Relaxed structures from a DFT study of Ga on P's site in GaP (F-43m)

They can include metastable forms and reference structures, such as a clean host or a free molecule. Learned potentials proposed many of the starting structures, and made any amorphous part.

A periodic cell (Ga129P127, charge -1, net moment 1 μB), relaxed in DD-r2SCAN (10.7% exact exchange):
256
Lattice="-10.8878 10.8878 10.8878 10.8878 -10.8878 10.8878 10.8878 10.8878 -10.8878" pbc="T T T"
Ga 10.822 8.181 -8.181
Ga 8.168 10.874 -8.146
P 6.8 6.798 -6.798
P 12.218 6.807 -6.806
P 9.485 9.511 -6.762
P 6.801 12.25 -6.802
Ga 10.895 5.442 -5.442
Ga 8.139 8.169 -5.416
Ga 5.442 10.888 -5.44
P 6.804 4.083 -4.082
P 12.248 4.076 -4.076
P 4.079 6.806 -4.08
P 9.523 6.801 -4.08
P 6.782 9.528 -4.06
Ga 5.446 2.721 -2.721
Ga 10.89 2.719 -2.719
Ga 16.335 2.721 -2.72
Ga 2.723 5.444 -2.72
Ga 8.167 5.444 -2.721
Ga 13.612 5.447 -2.729
Ga 5.43 8.168 -2.708
Ga 10.888 8.167 -2.731
Ga 2.718 10.89 -2.72
Ga 8.164 10.89 -2.721
Ga 5.443 13.609 -2.72
P 1.381 1.368 -1.367
P 6.806 1.361 -1.36
P 12.249 1.357 -1.357
P 17.698 1.358 -1.358
P 4.085 4.087 -1.362
P 9.529 4.082 -1.36
P 14.971 4.084 -1.363
P 1.359 6.804 -1.36
P 6.804 6.807 -1.36
P 12.25 6.806 -1.365
P 4.073 9.529 -1.351
P 9.528 9.527 -1.364
P 6.805 12.248 -1.358
P 1.36 12.252 -1.359
P 4.086 14.968 -1.364
Ga 5.429 0.001 -0.001
Ga 10.884 -0.002 0.002
Ga 16.336 -0.004 0.004
Ga 2.741 2.72 0.014
Ga 8.166 2.723 -0.002
Ga 13.611 2.722 -0.001
Ga 0.003 5.439 0.004
Ga 5.447 5.446 0
Ga 10.89 5.446 -0.003
Ga 2.718 8.165 0.005
Ga 8.167 8.169 -0.002
Ga 0.001 10.891 0.002
Ga 5.441 10.891 0.003
Ga 2.72 13.619 0.001
Ga 1.406 -1.407 1.407
P 6.797 -1.36 1.36
P 12.246 -1.362 1.362
P 17.695 -1.364 1.364
P -1.368 1.367 1.381
P 4.125 1.402 1.377
P 9.524 1.359 1.361
P 14.972 1.36 1.36
P 1.363 4.081 1.364
P 6.827 4.105 1.36
P 12.249 4.083 1.36
P -1.36 6.804 1.36
P 4.082 6.804 1.362
P 9.536 6.814 1.359
P 1.362 9.529 1.362
P 6.805 9.528 1.362
P -1.36 12.252 1.361
P 4.082 12.253 1.363
P 1.359 14.978 1.36
Ga 5.411 -2.713 2.713
Ga 10.883 -2.722 2.722
Ga 16.335 -2.726 2.726
Ga 8.156 -0.001 2.721
Ga 13.61 -0.004 2.719
Ga 2.706 0.066 2.707
Ga 0.013 2.719 2.742
Ga 5.471 2.748 2.719
Ga 10.885 2.72 2.719
Ga 16.331 2.72 2.724
Ga -2.721 5.444 2.724
Ga 2.725 5.44 2.726
Ga 13.609 5.444 2.722
Ga 8.179 5.457 2.72
Ga 0.004 8.165 2.719
Ga 5.443 8.166 2.721
Ga 10.892 8.169 2.723
Ga -2.721 10.89 2.719
Ga 2.722 10.892 2.723
Ga 8.166 10.889 2.724
Ga 0.001 13.619 2.721
Ga 5.441 13.617 2.725
Ga 2.712 16.364 2.713
P 6.792 -4.075 4.075
P 12.248 -4.082 4.082
P 9.522 -1.362 4.083
P 14.971 -1.362 4.083
P 4.08 -1.33 4.081
P 1.376 1.402 4.126
P 6.807 1.365 4.087
P 12.246 1.352 4.074
P -1.363 4.087 4.086
P 4.089 4.087 4.09
P 9.527 4.083 4.081
P 14.969 4.081 4.08
P -4.081 6.806 4.08
P 1.361 6.804 4.083
P 6.807 6.808 4.082
P 12.249 6.805 4.084
P -1.352 9.529 4.074
P 4.081 9.527 4.082
P 9.527 9.528 4.085
P 1.362 12.253 4.083
P 6.804 12.251 4.084
P -1.365 14.968 4.087
P 4.075 14.983 4.076
Ga 5.439 -5.439 5.44
Ga 10.886 -5.442 5.442
Ga 16.328 -5.445 5.445
Ga 2.712 -2.713 5.412
Ga 8.158 -2.725 5.441
Ga 13.609 -2.721 5.444
Ga -0.002 0.001 5.43
Ga 5.445 -0.008 5.446
Ga 10.884 -0.003 5.442
Ga -2.722 2.721 5.446
Ga 8.166 2.72 5.444
Ga 13.608 2.709 5.431
Ga 0 5.446 5.448
Ga 5.445 5.447 5.445
Ga 10.887 5.44 5.443
Ga -2.709 8.168 5.431
Ga 2.721 8.166 5.444
Ga 8.167 8.164 5.444
Ga -5.441 10.888 5.443
Ga 0.002 10.891 5.442
Ga 5.442 10.889 5.442
Ga -2.721 13.609 5.444
Ga 2.724 13.617 5.441
Ga 2.718 2.748 5.472
P 6.803 -6.804 6.804
P 12.251 -6.8 6.8
P 4.075 -4.075 6.793
P 9.524 -4.084 6.804
P 1.359 -1.36 6.798
P 6.811 -1.361 6.812
P 12.247 -1.361 6.805
P -1.361 1.361 6.806
P 4.086 1.365 6.808
P 9.527 1.359 6.806
P 14.968 1.36 6.805
P -4.083 4.083 6.805
P 1.359 4.105 6.828
P 6.805 4.083 6.806
P 12.247 4.06 6.783
P -6.799 6.799 6.801
P -1.361 6.807 6.805
P 4.082 6.808 6.807
P 9.525 6.802 6.801
P -4.061 9.528 6.783
P 1.361 9.528 6.805
P 6.8 9.525 6.801
P -1.359 12.248 6.806
P -6.803 12.25 6.801
P 4.083 12.251 6.804
Ga 13.606 5.417 8.14
Ga -5.417 8.169 8.14
Ga 10.897 -8.164 8.164
Ga 8.167 -5.448 8.168
Ga 5.441 -2.725 8.159
Ga 10.886 -2.724 8.166
Ga 2.72 -0.001 8.157
Ga 8.168 -0.003 8.169
Ga -0.003 2.723 8.167
Ga 5.443 2.72 8.167
Ga 10.885 2.722 8.165
Ga -2.722 5.444 8.168
Ga 8.166 5.442 8.167
Ga 2.72 5.457 8.179
Ga 10.901 8.146 8.169
Ga -0.003 8.169 8.168
Ga 5.443 8.164 8.168
Ga -8.147 10.874 8.169
Ga -2.722 10.89 8.165
Ga 2.723 10.889 8.166
Ga 8.163 10.878 8.164
P 9.529 -6.81 9.53
P 6.804 -4.084 9.525
P 4.082 -1.362 9.523
P 9.53 -1.361 9.531
P 1.36 1.359 9.524
P 6.805 1.359 9.528
P -1.361 4.082 9.53
P 4.08 4.083 9.528
P 9.527 4.082 9.528
P -4.081 6.801 9.524
P 1.358 6.814 9.536
P 6.801 6.802 9.526
P 12.264 6.762 9.486
P -6.763 9.512 9.486
P -1.364 9.527 9.529
P 4.084 9.528 9.528
P 9.52 9.507 9.521
Ga 10.84 -10.84 10.841
Ga -8.182 8.181 10.822
Ga 8.163 -8.164 10.898
Ga 5.442 -5.442 10.887
Ga 2.722 -2.722 10.884
Ga 8.166 -2.724 10.887
Ga 0.001 -0.002 10.885
Ga 5.441 -0.003 10.885
Ga -2.72 2.719 10.891
Ga 2.718 2.72 10.886
Ga 8.164 2.722 10.886
Ga -5.443 5.443 10.896
Ga -0.004 5.446 10.891
Ga 5.442 5.44 10.888
Ga 10.886 5.458 10.887
Ga 8.168 8.146 10.902
Ga -2.731 8.167 10.889
Ga 2.723 8.169 10.893
P 4.081 -4.082 12.249
P 1.362 -1.362 12.247
P 6.805 -1.361 12.248
P -1.358 1.357 12.25
P 4.073 1.352 12.247
P -4.077 4.076 12.249
P 1.359 4.083 12.249
P 6.782 4.06 12.248
P -6.808 6.807 12.218
P 4.083 6.805 12.25
P 6.8 -6.8 12.251
P -1.366 6.806 12.251
P 9.485 6.762 12.265
Ga 5.443 -2.721 13.61
Ga 2.718 -0.004 13.611
Ga -0.001 2.722 13.612
Ga 5.43 2.709 13.608
Ga -2.73 5.447 13.613
Ga 2.721 5.444 13.609
Ga 8.139 5.417 13.607
P 4.082 -1.362 14.972
P 1.359 1.36 14.972
P 6.804 1.36 14.969
P -1.364 4.084 14.972
P 4.079 4.081 14.97
Ga 5.445 -5.445 16.329
Ga 2.725 -2.726 16.336
Ga 0.003 -0.004 16.337
Ga -2.721 2.721 16.336
Ga 2.723 2.721 16.332
P 1.363 -1.364 17.695
P -1.359 1.358 17.698

A periodic cell (Ga129P127, charge -2), relaxed in DD-r2SCAN (10.7% exact exchange):
256
Lattice="-10.8878 10.8878 10.8878 10.8878 -10.8878 10.8878 10.8878 10.8878 -10.8878" pbc="T T T"
Ga 10.901 8.179 -8.179
Ga 8.193 10.887 -8.166
P 6.805 6.801 -6.801
P 12.228 6.781 -6.781
P 9.502 9.506 -6.781
P 6.807 12.246 -6.807
Ga 5.445 5.446 -5.446
Ga 10.901 5.431 -5.431
Ga 8.152 8.18 -5.43
Ga 5.447 10.891 -5.443
P 6.804 4.082 -4.082
P 12.249 4.064 -4.064
P 4.081 6.806 -4.081
P 9.523 6.801 -4.083
P 6.786 9.528 -4.064
Ga 5.442 2.72 -2.72
Ga 10.89 2.712 -2.712
Ga 16.333 2.72 -2.719
Ga 2.724 5.44 -2.722
Ga 8.168 5.446 -2.724
Ga 13.612 5.444 -2.725
Ga 5.434 8.169 -2.712
Ga 10.889 8.168 -2.736
Ga 2.719 10.891 -2.72
Ga 8.165 10.891 -2.725
Ga 5.441 13.612 -2.719
P 6.802 1.358 -1.358
P 12.25 1.353 -1.352
P 17.693 1.364 -1.364
P 4.08 4.08 -1.358
P 9.527 4.081 -1.36
P 14.969 4.084 -1.36
P 1.36 6.8 -1.359
P 6.803 6.806 -1.36
P 12.248 6.806 -1.365
P 4.074 9.528 -1.352
P 9.528 9.526 -1.365
P 6.806 12.248 -1.36
P 1.361 12.253 -1.359
P 4.086 14.971 -1.364
Ga 0.013 -0.014 0.014
Ga 5.416 0 0.001
Ga 10.883 -0.003 0.004
Ga 16.345 -0.002 0.002
Ga 2.721 2.694 0
Ga 8.162 2.722 -0.003
Ga 13.613 2.72 0.003
Ga 0.001 5.43 0.002
Ga 5.444 5.44 -0.003
Ga 10.89 5.445 -0.003
Ga 2.718 8.162 0.004
Ga 8.167 8.168 -0.003
Ga 0.003 10.892 0.004
Ga 5.442 10.891 0.002
Ga 2.719 13.623 0.002
Ga 0 16.359 0.001
Ga 1.361 -1.361 1.361
P 6.793 -1.361 1.361
P 12.248 -1.361 1.361
P 17.703 -1.361 1.361
P 4.106 1.385 1.382
P 9.522 1.359 1.362
P 14.975 1.359 1.361
P 1.36 4.072 1.361
P 6.823 4.101 1.36
P 12.248 4.083 1.361
P -1.36 6.8 1.361
P 4.081 6.8 1.362
P 9.535 6.813 1.36
P 1.36 9.527 1.361
P 6.804 9.527 1.361
P -1.36 12.253 1.362
P 4.081 12.253 1.361
P 1.36 14.982 1.361
Ga 5.416 -2.722 2.722
Ga 10.883 -2.719 2.719
Ga 16.345 -2.72 2.72
Ga 2.708 -0.013 2.709
Ga 8.151 -0.002 2.72
Ga 13.613 -0.003 2.719
Ga 0 2.694 2.722
Ga 5.456 2.735 2.708
Ga 10.884 2.72 2.72
Ga 16.335 2.722 2.725
Ga -2.723 5.44 2.725
Ga 2.719 5.43 2.72
Ga 13.607 5.445 2.726
Ga 8.175 5.454 2.719
Ga 0.003 8.162 2.719
Ga 5.442 8.162 2.72
Ga 10.891 8.169 2.726
Ga -2.721 10.891 2.72
Ga 2.718 10.892 2.719
Ga 8.167 10.885 2.726
Ga 0.001 13.624 2.72
Ga 5.444 13.613 2.725
Ga 2.721 16.359 2.722
P 6.802 -4.081 4.081
P 12.25 -4.075 4.075
P 9.522 -1.361 4.082
P 14.975 -1.361 4.082
P 4.106 -1.341 4.107
P 1.381 1.385 4.107
P 6.804 1.364 4.087
P 12.247 1.352 4.075
P -1.359 4.08 4.081
P 4.086 4.082 4.087
P 9.527 4.084 4.082
P 14.969 4.081 4.082
P -4.082 6.806 4.082
P 1.361 6.8 4.082
P 6.806 6.806 4.082
P 12.249 6.806 4.088
P -1.353 9.528 4.075
P 4.074 9.525 4.075
P 9.528 9.527 4.088
P 6.803 12.248 4.082
P 1.36 12.253 4.082
P -1.365 14.971 4.087
P 4.08 14.973 4.081
Ga 5.442 -5.443 5.443
Ga 10.89 -5.434 5.434
Ga 2.721 -2.722 5.417
Ga 8.162 -2.725 5.444
Ga 13.613 -2.72 5.443
Ga 0 0 5.417
Ga 10.884 -0.002 5.443
Ga -2.721 2.72 5.443
Ga 8.163 2.72 5.442
Ga 13.606 2.712 5.434
Ga -5.447 5.446 5.446
Ga -0.004 5.44 5.444
Ga 5.441 5.442 5.442
Ga 10.884 5.444 5.448
Ga -2.713 8.169 5.434
Ga 2.719 8.162 5.443
Ga 8.165 8.163 5.448
Ga -5.444 10.891 5.448
Ga 0.002 10.891 5.443
Ga 5.434 10.885 5.434
Ga -2.72 13.612 5.442
Ga 2.724 13.613 5.444
Ga 5.456 -0.014 5.457
Ga 2.707 2.735 5.457
P 6.804 -6.804 6.805
P 12.249 -6.786 6.787
P 4.08 -4.081 6.803
P 9.527 -4.082 6.804
P 1.36 -1.361 6.794
P 6.823 -1.362 6.824
P 12.248 -1.361 6.805
P -1.359 1.358 6.803
P 4.086 1.364 6.805
P 9.527 1.36 6.807
P 14.969 1.36 6.804
P -4.083 4.082 6.805
P 1.36 4.101 6.824
P 6.805 4.083 6.806
P 12.247 4.064 6.787
P -6.802 6.801 6.806
P -1.361 6.806 6.804
P 4.081 6.806 6.807
P 9.529 6.807 6.808
P -4.065 9.528 6.787
P 1.36 9.527 6.805
P 6.786 9.526 6.787
P -6.808 12.246 6.808
P -1.36 12.248 6.807
P 4.081 12.248 6.804
Ga 10.901 -8.153 8.153
Ga 8.168 -5.446 8.168
Ga 5.443 -2.725 8.162
Ga 10.889 -2.726 8.168
Ga 2.719 -0.002 8.152
Ga 8.175 -0.003 8.176
Ga -0.004 2.722 8.162
Ga 5.441 2.72 8.164
Ga 10.884 2.725 8.166
Ga -2.725 5.446 8.168
Ga 8.167 5.445 8.168
Ga 13.595 5.431 8.153
Ga 2.718 5.454 8.176
Ga -5.431 8.18 8.153
Ga -0.004 8.168 8.168
Ga 5.447 8.163 8.166
Ga 10.887 8.166 8.194
Ga -8.167 10.887 8.194
Ga -2.726 10.891 8.166
Ga 2.725 10.885 8.168
Ga 8.152 10.874 8.153
P 12.228 -9.503 9.503
P 9.523 -6.806 9.524
P 6.803 -4.082 9.528
P 4.081 -1.361 9.523
P 9.535 -1.363 9.536
P 1.361 1.359 9.523
P 6.806 1.36 9.528
P -1.361 4.081 9.528
P 4.081 4.084 9.528
P 9.529 4.085 9.53
P -4.084 6.801 9.524
P 1.359 6.813 9.536
P 6.807 6.807 9.53
P 12.269 6.781 9.503
P -6.782 9.506 9.503
P -1.366 9.526 9.529
P 4.087 9.527 9.529
P 9.502 9.547 9.503
Ga 8.152 -8.153 10.902
Ga 5.434 -5.434 10.891
Ga 2.718 -2.719 10.884
Ga 8.167 -2.726 10.89
Ga 0.003 -0.003 10.884
Ga 5.442 -0.002 10.885
Ga -2.713 2.712 10.891
Ga 2.719 2.72 10.885
Ga 8.165 2.726 10.885
Ga -5.431 5.431 10.902
Ga -0.004 5.445 10.89
Ga 5.447 5.444 10.885
Ga -8.18 8.179 10.901
Ga -2.736 8.168 10.89
Ga 2.725 8.169 10.891
Ga 8.193 8.166 10.888
P 9.502 -9.503 12.229
P 6.786 -6.786 12.25
P 1.36 -1.361 12.249
P 6.804 -1.361 12.249
P 4.074 1.353 12.247
P -4.065 4.064 12.25
P 1.36 4.083 12.249
P 6.786 4.064 12.248
P -6.782 6.781 12.229
P -1.366 6.806 12.249
P 4.087 6.806 12.249
P 4.074 -4.075 12.251
P -1.353 1.353 12.251
P 9.502 6.781 12.269
Ga 5.442 -2.72 13.614
Ga 2.718 -0.003 13.614
Ga 0.002 2.72 13.614
Ga 5.434 2.712 13.607
Ga -2.726 5.444 13.613
Ga 2.725 5.445 13.608
Ga 8.152 5.431 13.596
P 4.081 -1.361 14.975
P 1.36 1.359 14.975
P 6.803 1.36 14.97
P -1.36 4.084 14.97
P 4.081 4.081 14.97
Ga 2.719 -2.72 16.346
Ga 0.001 -0.002 16.346
Ga -2.72 2.72 16.334
Ga 2.724 2.722 16.336
P 1.36 -1.361 17.704
P -1.365 1.364 17.694

A periodic cell (Ga129P127, net moment 2 μB), relaxed in r2SCAN:
256
Lattice="-10.9039 10.9039 10.9039 10.9039 -10.9039 10.9039 10.9039 10.9039 -10.9039" pbc="T T T"
P 6.815 6.816 -6.814
P 12.269 6.813 -6.814
P 9.539 9.54 -6.814
Ga 10.908 5.453 -5.451
Ga 16.354 5.451 -5.45
Ga 8.179 8.18 -5.45
Ga 5.452 10.91 -5.451
Ga 5.45 16.355 -5.451
Ga 13.63 8.173 -5.447
Ga 8.172 13.631 -5.447
P 6.833 4.102 -4.097
P 12.267 4.089 -4.087
P 4.101 6.835 -4.098
P 9.549 6.82 -4.092
P 14.993 6.812 -4.085
P 6.819 9.551 -4.092
P 4.087 12.268 -4.087
P 6.811 14.994 -4.085
Ga 10.905 2.727 -2.723
Ga 16.354 2.726 -2.723
Ga 8.19 5.468 -2.718
Ga 13.629 5.451 -2.723
Ga 5.467 8.192 -2.719
Ga 10.91 8.184 -2.726
Ga 2.726 10.906 -2.723
Ga 8.183 10.911 -2.726
Ga 5.45 13.63 -2.723
Ga 2.725 16.355 -2.723
P 12.267 1.361 -1.363
P 17.715 1.361 -1.362
P 9.544 4.092 -1.361
P 14.992 4.089 -1.361
P 12.268 6.817 -1.362
P 6.882 6.883 -1.363
P 4.091 9.545 -1.361
P 9.57 9.571 -1.366
P 6.816 12.269 -1.362
P 4.088 14.993 -1.361
P 6.826 1.35 -1.347
Ga 4.086 4.087 -1.295
P 1.35 6.827 -1.347
Ga 5.436 -0.001 0.01
Ga 10.904 0.001 0.002
Ga 2.653 2.653 -0.034
Ga 8.178 2.741 0.01
Ga 13.628 2.726 0
Ga 19.078 2.721 0.003
Ga -0.002 5.437 0.01
Ga 5.523 5.526 -0.036
Ga 10.905 5.456 0.003
Ga 2.739 8.179 0.01
Ga 8.221 8.222 0.005
Ga 0 10.905 0.002
Ga 5.455 10.906 0.003
Ga 2.725 13.629 0
Ga 2.72 19.079 0.003
P 6.813 -1.364 1.363
P 12.266 -1.364 1.364
P 4.064 1.35 1.368
P 9.54 1.364 1.363
P 14.992 1.364 1.362
P 20.435 1.355 1.367
P 1.35 4.065 1.367
P 6.824 4.112 1.365
P 12.266 4.088 1.363
P -1.365 6.814 1.363
P 4.11 6.827 1.366
P 9.548 6.822 1.367
P 14.991 6.814 1.362
P 1.363 9.542 1.363
P 6.821 9.549 1.367
P -1.365 12.268 1.364
P 4.087 12.268 1.363
P 1.363 14.993 1.362
P 6.813 14.992 1.362
P 1.354 20.436 1.367
Ga 5.451 -2.727 2.727
Ga 10.902 -2.725 2.728
Ga 16.353 -2.727 2.727
Ga 2.722 -0.013 2.735
Ga 8.174 0.002 2.725
Ga 13.628 0.004 2.723
Ga 19.074 -0.003 2.729
Ga -0.014 2.723 2.734
Ga 5.441 2.734 2.701
Ga 10.903 2.726 2.727
Ga 16.354 2.728 2.726
Ga 2.733 5.443 2.701
Ga -2.728 5.452 2.727
Ga 8.188 5.454 2.733
Ga 13.629 5.45 2.726
Ga 0.001 8.175 2.725
Ga 5.453 8.19 2.734
Ga 10.909 8.181 2.729
Ga -2.726 10.903 2.727
Ga 2.725 10.905 2.727
Ga 8.179 10.91 2.729
Ga 0.003 13.629 2.723
Ga 5.449 13.63 2.726
Ga -2.728 16.354 2.727
Ga 2.726 16.355 2.726
Ga -0.004 19.075 2.729
P 6.814 -4.09 4.09
P 12.266 -4.089 4.094
P 4.089 -1.372 4.096
P 9.539 -1.362 4.089
P 14.995 -1.355 4.084
P 1.359 1.36 4.089
P 6.807 1.37 4.076
P 12.267 1.363 4.09
P 17.716 1.366 4.09
P -1.373 4.09 4.096
P 4.088 4.089 4.081
P 9.548 4.088 4.095
P 14.992 4.089 4.09
P -4.091 6.815 4.09
P 1.369 6.808 4.076
P 6.816 6.818 4.088
P 12.268 6.812 4.09
P -1.363 9.54 4.089
P 4.087 9.55 4.095
P 9.54 9.541 4.089
P -4.09 12.267 4.094
P 1.362 12.268 4.09
P 6.811 12.269 4.09
P -1.356 14.996 4.085
P 4.088 14.993 4.09
Ga 13.628 -2.711 5.443
Ga 5.451 0.004 5.445
Ga 2.725 2.726 5.444
Ga 8.173 2.726 5.445
Ga 0.002 5.452 5.445
Ga 5.45 5.451 5.444
Ga 2.724 8.174 5.445
Ga -2.712 13.629 5.444
Ga 8.175 -2.724 5.452
Ga -0.001 0 5.453
Ga 10.901 0.002 5.452
Ga 13.629 2.727 5.453
Ga 10.906 5.45 5.456
Ga -2.725 8.176 5.452
Ga 8.176 8.178 5.452
Ga 13.627 8.172 5.453
Ga 0.001 10.902 5.452
Ga 5.449 10.908 5.456
Ga 10.901 10.902 5.454
Ga 2.725 13.63 5.453
Ga 8.171 13.629 5.453
P 6.813 -6.815 6.817
P 9.538 -4.089 6.818
P 1.367 -1.361 6.814
P 6.812 -1.36 6.813
P 12.265 -1.361 6.818
P -1.362 1.368 6.814
P 4.089 1.365 6.81
P 9.537 1.364 6.813
P 1.364 4.09 6.81
P 6.812 4.088 6.81
P 12.268 4.088 6.818
P -6.816 6.814 6.817
P -1.361 6.814 6.813
P 4.087 6.813 6.81
P 9.537 6.81 6.814
P -4.09 9.539 6.818
P 1.363 9.538 6.813
P 6.809 9.539 6.814
P 12.261 9.531 6.812
P -1.362 12.266 6.818
P 4.087 12.269 6.819
P 9.531 12.262 6.812
Ga 13.565 -5.384 8.113
Ga -5.386 13.564 8.113
Ga 8.175 -5.453 8.181
Ga 5.451 -2.724 8.177
Ga 10.892 -2.715 8.179
Ga 2.729 0.004 8.175
Ga 8.173 0.004 8.176
Ga 0.002 2.73 8.175
Ga 5.45 2.727 8.174
Ga 10.901 2.726 8.177
Ga 8.173 5.448 8.175
Ga -2.725 5.452 8.177
Ga 2.726 5.451 8.174
Ga -5.455 8.176 8.181
Ga 0.003 8.174 8.176
Ga 5.447 8.174 8.175
Ga 10.896 8.171 8.178
Ga -2.716 10.893 8.179
Ga 2.725 10.902 8.177
Ga 8.17 10.898 8.178
P 9.536 -6.818 9.543
P 6.813 -4.087 9.541
P 4.089 -1.361 9.541
P 9.533 -1.356 9.545
P 1.374 1.375 9.538
P 6.811 1.365 9.541
P 12.264 1.364 9.541
P -1.362 4.09 9.541
P 4.088 4.089 9.539
P 9.537 4.088 9.54
P -4.088 6.814 9.541
P 1.364 6.813 9.541
P 6.802 6.803 9.538
P 12.264 6.813 9.542
P -6.819 9.537 9.543
P -1.357 9.534 9.545
P 4.087 9.539 9.541
P 9.509 9.51 9.538
Ga 5.451 -5.452 10.904
Ga 2.726 -2.723 10.904
Ga 8.176 -2.727 10.906
Ga 0.018 0.019 10.905
Ga 5.451 0.001 10.904
Ga -2.725 2.728 10.904
Ga 2.73 2.731 10.905
Ga 8.176 2.726 10.904
Ga 5.445 5.447 10.905
Ga -5.453 5.452 10.904
Ga 0 5.452 10.904
Ga 10.9 5.45 10.904
Ga -2.728 8.177 10.906
Ga 2.725 8.177 10.904
Ga 8.158 8.159 10.905
Ga 5.449 10.901 10.904
Ga 10.858 10.859 10.909
P 6.813 -6.814 12.267
P 1.366 -1.359 12.268
P 6.813 -1.362 12.268
P -1.36 1.367 12.268
P 4.089 1.364 12.269
P 1.363 4.09 12.269
P 6.812 4.088 12.269
P -6.815 6.814 12.267
P -1.363 6.814 12.268
P 4.086 6.814 12.269
P 9.536 6.811 12.268
P 6.81 9.537 12.268
Ga 5.452 -2.73 13.627
Ga 2.726 0.001 13.631
Ga 0 2.727 13.631
Ga 5.452 2.725 13.632
Ga -2.731 5.453 13.628
Ga 2.724 5.453 13.632
P 4.085 -1.371 14.989
P 1.361 1.362 14.995
P -1.372 4.086 14.989
P 4.088 4.089 14.995
Ga 5.452 -0.014 16.348
Ga -0.015 5.453 16.349
Ga 2.725 2.726 16.354
Ga 5.451 5.452 16.353
P 4.075 1.344 17.712
P 1.344 4.077 17.713
Ga 2.708 -0.013 19.09
Ga -0.014 2.71 19.09
P 1.294 1.295 20.446
